{"compound": "Mg4TlSb3", "space_group": "#123", "method": "r2SCAN", "net moment [μB per atom]": 0.00}